Calculated properties

- ordered Mg0.5Zn0.5O [Pmc2_1], iron on the magnesium site (FeMg), chemically ordered alloy: r2SCAN with HSE06 band edges (remark: such peaks were too low in GaN; this method missed its lab check on levels) emission peak energy for radiative hole capture in charge state 0 2.39 eV
- MgAl2O4 spinel [Fd-3m], Re on Al's site: r2SCAN with HSE06 band edges (remark: such peaks were too low in GaN) emission peak energy for radiative hole capture in charge state 0 3.47 eV